Crystal; Method; Remark; Result
coherent epitaxial Ti layer on the clean θ-TaN(0001) surface with Ta as the outermost substrate layer; r2SCAN+rVV10; "this method missed its lab check on wetting; the slab's magnetism may be an artefact"; "energy per atom to add ML 1, referenced to strain-free bulk metal (negative if wetting) -0.47 eV; ΔE_f (ML 2) per atom vs. unstrained bulk metal 0.03 eV; ΔE_f (ML 3) per atom vs. unstrained bulk metal 0.03 eV; γ(1 ML/substrate) − γ(bare substrate), with μ_metal = E_bulk -1.02 J/m2; energy released per atom on forming the first monolayer from free gas-phase atoms (positive if exothermic) 5.35 eV"
pseudomorphic Nb on monolayer MoS2; r2SCAN+rVV10; this method missed its lab check on wetting; "energy per atom to add ML 1, referenced to strain-free bulk metal (negative if wetting) 1.59 eV; ΔE_f (ML 2) per atom vs. unstrained bulk metal -0.02 eV; ΔE_f (ML 3) per atom vs. unstrained bulk metal 0.03 eV; γ(1 ML/substrate) − γ(bare substrate), with μ_metal = E_bulk 2.93 J/m2; energy released per atom on forming the first monolayer from free gas-phase atoms (positive if exothermic) 5.17 eV"
pseudomorphic W on clean ZrN(100); RPBE; the same calculation in r2SCAN+rVV10 missed its lab check on wetting; "energy per atom to add ML 1, referenced to strain-free bulk metal (negative if wetting) 2.68 eV; ΔE_f (ML 2) per atom vs. unstrained bulk metal -1.01 eV; ΔE_f (ML 3) per atom vs. unstrained bulk metal 0.46 eV; γ(1 ML/substrate) − γ(bare substrate), with μ_metal = E_bulk 4.10 J/m2; energy released per atom on forming the first monolayer from free gas-phase atoms (positive if exothermic) 4.98 eV"
coherently strained Zr on TiN(111) with a full O monolayer where the next N layer would sit; rev-vdW-DF2; "the same calculation in r2SCAN+rVV10 missed its lab check on wetting; an idealized termination"; "energy per atom to add ML 1, referenced to strain-free bulk metal (negative if wetting) 0.44 eV; ΔE_f (ML 2) per atom vs. unstrained bulk metal -0.18 eV; ΔE_f (ML 3) per atom vs. unstrained bulk metal 0.09 eV; γ(1 ML/substrate) − γ(bare substrate), with μ_metal = E_bulk 0.92 J/m2; energy released per atom on forming the first monolayer from free gas-phase atoms (positive if exothermic) 5.91 eV"
pseudomorphic Fe on graphene; rev-vdW-DF2; the same calculation in r2SCAN+rVV10 missed its lab check on wetting; "energy per atom to add ML 1, referenced to strain-free bulk metal (negative if wetting) 1.61 eV; ΔE_f (ML 2) per atom vs. unstrained bulk metal 0.09 eV; ΔE_f (ML 3) per atom vs. unstrained bulk metal 0.17 eV; γ(1 ML/substrate) − γ(bare substrate), with μ_metal = E_bulk 4.91 J/m2; energy released per atom on forming the first monolayer from free gas-phase atoms (positive if exothermic) 3.42 eV"
coherent epitaxial Cu film on Os(0001); rev-vdW-DF2; the same calculation in r2SCAN+rVV10 missed its lab check on wetting; "energy per atom to add ML 1, referenced to strain-free bulk metal (negative if wetting) -0.28 eV; ΔE_f (ML 2) per atom vs. unstrained bulk metal 0.03 eV; ΔE_f (ML 3) per atom vs. unstrained bulk metal 0.07 eV; γ(1 ML/substrate) − γ(bare substrate), with μ_metal = E_bulk -0.69 J/m2; energy released per atom on forming the first monolayer from free gas-phase atoms (positive if exothermic) 3.88 eV; energy change per atom on swapping the first monolayer with the substrate's outermost layer 1.12 eV"
pseudomorphic Os on clean ZrN(100); RPBE; the same calculation in r2SCAN+rVV10 missed its lab check on wetting; "energy per atom to add ML 1, referenced to strain-free bulk metal (negative if wetting) 2.46 eV; ΔE_f (ML 2) per atom vs. unstrained bulk metal 0.14 eV; ΔE_f (ML 3) per atom vs. unstrained bulk metal 0.58 eV; γ(1 ML/substrate) − γ(bare substrate), with μ_metal = E_bulk 3.76 J/m2; energy released per atom on forming the first monolayer from free gas-phase atoms (positive if exothermic) 5.14 eV"
coherent epitaxial Rh film on Pt(110); RPBE; the same calculation in r2SCAN+rVV10 missed its lab check on wetting; "energy per atom to add ML 1, referenced to strain-free bulk metal (negative if wetting) 0.21 eV; ΔE_f (ML 2) per atom vs. unstrained bulk metal 0.17 eV; ΔE_f (ML 3) per atom vs. unstrained bulk metal 0.03 eV; γ(1 ML/substrate) − γ(bare substrate), with μ_metal = E_bulk 0.30 J/m2; energy released per atom on forming the first monolayer from free gas-phase atoms (positive if exothermic) 4.78 eV; energy change per atom on swapping the first monolayer with the substrate's outermost layer -0.14 eV"
coherent epitaxial Rh film on Cu(111); RPBE; the same calculation in r2SCAN+rVV10 missed its lab check on wetting; "energy per atom to add ML 1, referenced to strain-free bulk metal (negative if wetting) 0.31 eV; ΔE_f (ML 2) per atom vs. unstrained bulk metal 0.19 eV; ΔE_f (ML 3) per atom vs. unstrained bulk metal 0.16 eV; γ(1 ML/substrate) − γ(bare substrate), with μ_metal = E_bulk 0.85 J/m2; energy released per atom on forming the first monolayer from free gas-phase atoms (positive if exothermic) 4.67 eV; energy change per atom on swapping the first monolayer with the substrate's outermost layer -0.07 eV"
coherent epitaxial Rh film on Ta(110); DFT-PBEsol; the same calculation in r2SCAN+rVV10 missed its lab check on wetting; "energy per atom to add ML 1, referenced to strain-free bulk metal (negative if wetting) -0.71 eV; ΔE_f (ML 2) per atom vs. unstrained bulk metal 0.79 eV; ΔE_f (ML 3) per atom vs. unstrained bulk metal 0.24 eV; γ(1 ML/substrate) − γ(bare substrate), with μ_metal = E_bulk -1.49 J/m2; energy released per atom on forming the first monolayer from free gas-phase atoms (positive if exothermic) 7.38 eV; energy change per atom on swapping the first monolayer with the substrate's outermost layer 0.31 eV"
coherent epitaxial Ti film on Ta(110); rev-vdW-DF2; the same calculation in r2SCAN+rVV10 missed its lab check on wetting; "energy per atom to add ML 1, referenced to strain-free bulk metal (negative if wetting) -0.21 eV; ΔE_f (ML 2) per atom vs. unstrained bulk metal 0.00 eV; ΔE_f (ML 3) per atom vs. unstrained bulk metal 0.06 eV; γ(1 ML/substrate) − γ(bare substrate), with μ_metal = E_bulk -0.43 J/m2; energy released per atom on forming the first monolayer from free gas-phase atoms (positive if exothermic) 5.59 eV; energy change per atom on swapping the first monolayer with the substrate's outermost layer 0.33 eV"
coherent epitaxial Zn film on W(100); r2SCAN+rVV10; "this method missed its lab check on wetting; the slab's magnetism may be an artefact"; "energy per atom to add ML 1, referenced to strain-free bulk metal (negative if wetting) -1.45 eV; ΔE_f (ML 2) per atom vs. unstrained bulk metal 0.11 eV; ΔE_f (ML 3) per atom vs. unstrained bulk metal 0.12 eV; γ(1 ML/substrate) − γ(bare substrate), with μ_metal = E_bulk -2.33 J/m2; energy released per atom on forming the first monolayer from free gas-phase atoms (positive if exothermic) 3.14 eV; energy change per atom on swapping the first monolayer with the substrate's outermost layer 2.48 eV"
coherently strained Zn on TiN(111) with a full O monolayer where the next N layer would sit; DFT-PBEsol; "the same calculation in r2SCAN+rVV10 missed its lab check on wetting; an idealized termination"; "energy per atom to add ML 1, referenced to strain-free bulk metal (negative if wetting) 0.45 eV; ΔE_f (ML 2) per atom vs. unstrained bulk metal 0.16 eV; ΔE_f (ML 3) per atom vs. unstrained bulk metal 0.09 eV; γ(1 ML/substrate) − γ(bare substrate), with μ_metal = E_bulk 0.92 J/m2; energy released per atom on forming the first monolayer from free gas-phase atoms (positive if exothermic) 1.14 eV"
pseudomorphic Mo on clean W-terminated WC(0001); DFT-PBEsol; the same calculation in r2SCAN+rVV10 missed its lab check on wetting; "energy per atom to add ML 1, referenced to strain-free bulk metal (negative if wetting) 0.43 eV; ΔE_f (ML 2) per atom vs. unstrained bulk metal 0.05 eV; ΔE_f (ML 3) per atom vs. unstrained bulk metal 0.33 eV; γ(1 ML/substrate) − γ(bare substrate), with μ_metal = E_bulk 0.94 J/m2; energy released per atom on forming the first monolayer from free gas-phase atoms (positive if exothermic) 6.69 eV"
coherent epitaxial V film on Au(111); DFT-PBEsol; the same calculation in r2SCAN+rVV10 missed its lab check on wetting; "energy per atom to add ML 1, referenced to strain-free bulk metal (negative if wetting) 1.25 eV; ΔE_f (ML 2) per atom vs. unstrained bulk metal -0.35 eV; ΔE_f (ML 3) per atom vs. unstrained bulk metal 0.24 eV; γ(1 ML/substrate) − γ(bare substrate), with μ_metal = E_bulk 2.77 J/m2; energy change per atom on swapping the first monolayer with the substrate's outermost layer -0.95 eV"
coherent epitaxial Mo film on Al(110); DFT-PBEsol; the same calculation in r2SCAN+rVV10 missed its lab check on wetting; "energy per atom to add ML 1, referenced to strain-free bulk metal (negative if wetting) 1.34 eV; ΔE_f (ML 2) per atom vs. unstrained bulk metal 0.16 eV; ΔE_f (ML 3) per atom vs. unstrained bulk metal 0.11 eV; γ(1 ML/substrate) − γ(bare substrate), with μ_metal = E_bulk 1.88 J/m2; energy released per atom on forming the first monolayer from free gas-phase atoms (positive if exothermic) 5.78 eV; energy change per atom on swapping the first monolayer with the substrate's outermost layer -1.53 eV"
pseudomorphic Ir on Ta(110); DFT-PBEsol; the same calculation in r2SCAN+rVV10 missed its lab check on wetting; "energy per atom to add ML 1, referenced to strain-free bulk metal (negative if wetting) -0.44 eV; ΔE_f (ML 2) per atom vs. unstrained bulk metal 0.80 eV; ΔE_f (ML 3) per atom vs. unstrained bulk metal 0.35 eV; γ(1 ML/substrate) − γ(bare substrate), with μ_metal = E_bulk -0.92 J/m2; energy released per atom on forming the first monolayer from free gas-phase atoms (positive if exothermic) 8.81 eV; energy change per atom on swapping the first monolayer with the substrate's outermost layer 0.02 eV"
coherent epitaxial Pd film on Rh(110); DFT-PBEsol; the same calculation in r2SCAN+rVV10 missed its lab check on wetting; "energy per atom to add ML 1, referenced to strain-free bulk metal (negative if wetting) -0.38 eV; ΔE_f (ML 2) per atom vs. unstrained bulk metal -0.08 eV; ΔE_f (ML 3) per atom vs. unstrained bulk metal 0.06 eV; γ(1 ML/substrate) − γ(bare substrate), with μ_metal = E_bulk -0.61 J/m2; energy released per atom on forming the first monolayer from free gas-phase atoms (positive if exothermic) 4.83 eV; energy change per atom on swapping the first monolayer with the substrate's outermost layer 0.61 eV"
coherent epitaxial Zn film on Mg(0001); rev-vdW-DF2; the same calculation in r2SCAN+rVV10 missed its lab check on wetting; "energy per atom to add ML 1, referenced to strain-free bulk metal (negative if wetting) 0.25 eV; ΔE_f (ML 2) per atom vs. unstrained bulk metal 0.12 eV; ΔE_f (ML 3) per atom vs. unstrained bulk metal 0.11 eV; γ(1 ML/substrate) − γ(bare substrate), with μ_metal = E_bulk 0.46 J/m2; energy released per atom on forming the first monolayer from free gas-phase atoms (positive if exothermic) 0.85 eV; energy change per atom on swapping the first monolayer with the substrate's outermost layer -0.25 eV"
pseudomorphic Mg on Ti(0001); RPBE; "the same calculation in r2SCAN+rVV10 missed its lab check on wetting; the slab's magnetism may be an artefact"; "energy per atom to add ML 1, referenced to strain-free bulk metal (negative if wetting) -0.30 eV; ΔE_f (ML 2) per atom vs. unstrained bulk metal -0.02 eV; ΔE_f (ML 3) per atom vs. unstrained bulk metal 0.06 eV; γ(1 ML/substrate) − γ(bare substrate), with μ_metal = E_bulk -0.64 J/m2; energy released per atom on forming the first monolayer from free gas-phase atoms (positive if exothermic) 1.64 eV; energy change per atom on swapping the first monolayer with the substrate's outermost layer 0.72 eV"
coherent epitaxial Ir film on Al(110); RPBE; "the same calculation in r2SCAN+rVV10 missed its lab check on wetting; the first layer mixes with or tears the substrate; includes a change of the substrate itself"; "energy per atom to add ML 1, referenced to strain-free bulk metal (negative if wetting) -1.70 eV; γ(1 ML/substrate) − γ(bare substrate), with μ_metal = E_bulk -2.33 J/m2; energy released per atom on forming the first monolayer from free gas-phase atoms (positive if exothermic) 8.23 eV"
coherent epitaxial Ru film on Au(110); DFT-PBEsol; the same calculation in r2SCAN+rVV10 missed its lab check on wetting; "energy per atom to add ML 1, referenced to strain-free bulk metal (negative if wetting) 2.22 eV; ΔE_f (ML 2) per atom vs. unstrained bulk metal 0.38 eV; γ(1 ML/substrate) − γ(bare substrate), with μ_metal = E_bulk 3.01 J/m2; energy released per atom on forming the first monolayer from free gas-phase atoms (positive if exothermic) 5.55 eV; energy change per atom on swapping the first monolayer with the substrate's outermost layer -0.60 eV"
coherent epitaxial Cu film on Nb(110); rev-vdW-DF2; the same calculation in r2SCAN+rVV10 missed its lab check on wetting; "energy per atom to add ML 1, referenced to strain-free bulk metal (negative if wetting) -0.13 eV; ΔE_f (ML 2) per atom vs. unstrained bulk metal 0.17 eV; ΔE_f (ML 3) per atom vs. unstrained bulk metal 0.31 eV; γ(1 ML/substrate) − γ(bare substrate), with μ_metal = E_bulk -0.27 J/m2; energy released per atom on forming the first monolayer from free gas-phase atoms (positive if exothermic) 3.73 eV; energy change per atom on swapping the first monolayer with the substrate's outermost layer 0.80 eV"
pseudomorphic Pt on Ag(111); DFT-PBEsol; the same calculation in r2SCAN+rVV10 missed its lab check on wetting; "energy per atom to add ML 1, referenced to strain-free bulk metal (negative if wetting) 0.28 eV; ΔE_f (ML 2) per atom vs. unstrained bulk metal 0.31 eV; ΔE_f (ML 3) per atom vs. unstrained bulk metal 0.01 eV; γ(1 ML/substrate) − γ(bare substrate), with μ_metal = E_bulk 0.62 J/m2; energy change per atom on swapping the first monolayer with the substrate's outermost layer -0.28 eV"